{"formula": "A15 V3Ge", "sg": "Pm-3n", "case": "Mn substituting for V, 1 in 24", "xc": "r²SCAN", "D(E) averaged from about 0.4 eV below to about 0.4 eV above EF [states/eV per atom]": 1.113}
{"formula": "Pt2Ni3Cu", "sg": "P4/mmm", "xc": "PBEsol", "vt (polycrystal) [km s⁻¹]": 2.568, "elastic Debye temperature θD [K]": 372.1}
{"formula": "LaNi2SbN", "sg": "No. 63", "case": "(100) face, 3.8 Å thick layer", "xc": "PBEsol", "D(E) averaged from about 0.2 eV below to about 0.2 eV above EF [states/eV per atom]": 0.583}
{"formula": "Sc2RuSn", "sg": "P4/mmm", "case": "(110) surface, 6.8 Å film", "xc": "HSE06", "work function Φ [eV]": 3.99}
{"formula": "RhPt4Cu7", "sg": "No. 164", "case": "Ag_Pt (site 1 of 2), Ag doping level: 25%", "xc": "MN12-L", "D(E) averaged from about 0.4 eV below to about 0.4 eV above EF [states/eV per atom]": 0.480}
{"formula": "Zr3RuLiZn", "sg": "I4/mmm", "xc": "HSE06", "speed of sound (longitudinal, polycrystalline) [km s⁻¹]": 5.294, "vt (polycrystal) [km s⁻¹]": 2.945, "elastic Debye temperature θD [K]": 372.8}
{"formula": "YMnVSi2", "sg": "No. 119", "case": "(100) face, 3.8 Å thick layer", "xc": "PBEsol+DMFT", "largest local d moment surviving at long times in the paramagnet [Bohr magnetons]": 1.210, "largest equal-time local magnetic moment of any d shell [Bohr magnetons]": 2.327, "quasiparticle mass enhancement factor m*/mb": 1.927}
{"formula": "Cs2NiCl5", "sg": "No. 107", "case": "(100) face, 7.2 Å thick layer", "xc": "HISS", "IP [eV]": 7.92}
{"formula": "Cs4Fe4TeI15", "sg": "No. 1", "xc": "WC", "remark": "not the ground state", "maximum local spin moment [Bohr magnetons]": 3.668}
{"formula": "BaPtPd2Ga4", "sg": "No. 166", "case": "In_Ga (13-fold site), 1-in-16 replacement", "xc": "PET-MAD-S 1.6 (machine-learned potential)", "substitutional energy [eV]": 0.10}
{"formula": "HfPtS4", "sg": "No. 12", "xc": "LDA", "theoretical minimum vertical band gap [eV]": 0.759}
{"formula": "SrRhAs", "sg": "No. 194", "case": "(11-20) face, 4.2 Å thick layer", "xc": "TM", "work function Φ [eV]": 3.33}
{"formula": "Sc3Ga2Al3N8", "sg": "P3m1", "case": "Zn substituting for Ga (site 2 of 2), 1 in 6", "xc": "r²SCAN+rVV10", "remark": "doubtful: the moment doesn't fit the electron count, so bands are partly filled on this k-mesh", "net spin magnetic moment per cell [Bohr magnetons]": 0.750, "maximum local spin moment [Bohr magnetons]": 0.130}
{"formula": "Ni5Cu", "sg": "No. 187", "xc": "r²SCAN", "remark": "doubtful", "formation energy [eV/atom]": 0.05}
{"formula": "TaWSe3Te", "sg": "P-6m2", "case": "neutral Ta vacancy, 36-atom cell, from the pure elements", "xc": "TM", "remark": "doubtful: it includes the strain energy of another functional's geometry", "defect formation enthalpy ΔHf [eV]": 3.08}
{"formula": "YPt2Ga", "case": "(10-10) film, slab thickness of about 11 Å, indexed in the ordered cell, Pt atoms nearest the surface replaced with Pd", "xc": "PBEsol", "work function Φ [eV]": 3.56}